First-principles data

crystal & symmetry & system & functional & remark & result \\
\hline
CoAsS (010) surface & #31 & 18.1 Å film & DFT-HSE06 & doubtful: it includes the strain energy of another functional's geometry & specific surface energy 2.06 J/m² \\
Ti$_{3}$NbN$_{4}$ & #221 & Zr atom occupying a Ti lattice site (ZrTi), 1 in 12 & optB86b-vdW & - & density of states within about 0.4 eV of the Fermi energy 0.444 states/eV per atom \\
Ti2Sn & P63/mmc & Pd substituting for Sn, 25% Pd & DFT-PBEsol & - & density of states within about 0.4 eV of the Fermi energy 1.203 states/eV per atom \\
YSi & #63 & - & DFT-PBEsol & - & density of states within about 0.4 eV of the Fermi energy 0.590 states/eV per atom; G$_{VRH}$ 65.86 GPa; VRH-averaged elastic modulus E 159.6 GPa; Poisson's ratio ν$_{H}$ in the Hill approximation 0.212; aggregate compressional wave velocity V$_{P}$ 6.255 km s⁻¹; v$_{t}$ (polycrystal) 3.783 km s⁻¹ \\
Sn2HgBi2 & P4/mbm & (100) surface, 12.9 Å film & HSEsol+SOC & - & computed band gap 0.00 eV \\
Ta4Pd & Fmmm & - & r2SCAN+rVV10 & - & density of states within about 0.2 eV of the Fermi energy 0.954 states/eV per atom \\
KAg$_{2}$SbSe$_{4}$ (100) surface & #121 & 17.5 Å film & DFT-HSE06 & doubtful: the cells may differ in a second way, such as a distortion that only some of them made, so their differences needn't come from the stated change & computed band gap 1.38 eV \\
WTe2 & P-6m2 & sheet, 3 layers & HISS+SOC & - & E$_{vac}$ − E$_{CBM}$ 3.62 eV \\
NaLaNiWO$_{6}$ & #11 & Ca atom occupying a Na lattice site (CaNa), 1 in 4 & DFT-HSE06 & - & computed maximum gap around the Fermi energy 3.014 eV; computed energy gap between occupied and unoccupied states 1.063 eV; net μ$_{spin}$ per cell 7 Bohr magnetons; maximum local spin moment 1.752 Bohr magnetons \\
Ca$_{2}$PdRh$_{3}$Ge$_{2}$P$_{2}$ & #5 & - & MACE-MPA-0 (machine-learned potential) & - & average volume per atom 17.3 Å³ per atom \\
Cu$_{4}$MnSe$_{4}$ & #121 & - & DFT-PBEsol & - & v$_{t}$ (polycrystal) 2.094 km s⁻¹; Debye characteristic temperature from elastic data 264.1 K \\
Nb$_{2}$Pt$_{3}$S$_{8}$Se$_{2}$ & #164 & - & OFR2 & - & density of states within about 0.4 eV of the Fermi energy 0.314 states/eV per atom \\
CdZnO2 & Cmc21 & (010) surface, 12.6 Å film & r2SCAN+D3(BJ) & - & valence band maximum below the vacuum level 5.54 eV \\
WIrRhAl & I4/mmm & - & MS-PBEl & - & ΔE$_{f}$ -0.67 eV per atom \\
CdI2-type ZrTe$_{2}$ & - & Pb atom occupying a Zr lattice site (PbZr), 1 in 9 & vdW-DF3-opt1 & - & density of states within about 0.4 eV of the Fermi energy 0.396 states/eV per atom \\
VMo$_{3}$Ge$_{8}$ & #71 & - & DFT-r2SCAN & - & V–neighbour distance averaged over the 10 closest atoms 2.686 angstrom \\
Ba3HfZr2P6 & C2/m & - & PET-OMat-S (machine-learned potential) & - & ΔE$_{f}$ -1.13 eV per atom \\
CaZnAsCl & #166 & free-standing 2D crystal, 2 layers & rVV10 & - & orientationally averaged effective hole mass (harmonic average) 0.206 m_0 \\
Pt$_{2}$Ni (001) surface & #139 & 11.0 Å film & MEAM (force field) & - & specific surface energy 2.02 J/m² \\
KScTl$_{2}$I$_{6}$ & #146 & Cl atom occupying an I lattice site (ClI) (site 1 of 2), 1 in 18 & DFT-PBEsol & - & substitution energy -0.84 eV \\
K2SbBr5 & C2 & (001) surface, 15.7 Å film & HISS & - & computed direct band gap 2.436 eV \\
Ta$_{3}$Au & #123 & neutral Au vacancy defect (VAu), 32-atom cell, Ta-rich & AM05 & doubtful: it includes the strain energy of another functional's geometry & E$_{f}$ 2.64 eV \\
Ta4MoCr & P4/mmm & (110) surface, 11.2 Å film & HSE03 & - & computed band gap 0.00 eV \\
Sr3LaPt8 & Cm & - & MGGAC & - & density of states within about 0.4 eV of the Fermi energy 0.559 states/eV per atom \\
LaScRhSi$_{2}$ (100) surface & #119 & 6.2 Å film & HISS & - & vacuum work function 3.64 eV \\
BaMg$_{2}$PtAu & #107 & - & DFT-HSE06 & - & density of states within about 0.2 eV of the Fermi energy 0.363 states/eV per atom \\
Zn2Sn2P3Sb & C2 & neutral P vacancy (site 1 of 2), 32-atom cell & DFT-r2SCAN & - & avg. 1NN radial relaxation around the defect (+ outward, − inward) 0.049 angstrom; max. displacement of host atoms 0.443 angstrom \\
CoCu2 & P2/m & (001) surface, 12.3 Å film & DFT-r2SCAN & - & net magnetization 0.61 μ_B/atom \\
Mg2GeSiAs4 & I-4 & - & MS1 & - & ΔE$_{f}$ -0.35 eV per atom \\
Mg$_{5}$CuO$_{6}$ & #12 & Au atom occupying a Cu lattice site (AuCu), 1 in 4 & MVS & - & maximum local spin moment 0.663 Bohr magnetons \\
V$_{6}$Au (10$\bar{1}$0) surface & #148 & 9.7 Å film & r2SCAN+D3(BJ)-ATM+SOC & - & vacuum work function 4.30 eV \\
Ti2WMoS8 & Pmm2 & neutral Mo-on-Ti antisite (site 1 of 2), 24-atom cell, from the pure elements & optB88-vdW & doubtful: it includes the strain energy of another functional's geometry & E$_{f}$ 0.77 eV \\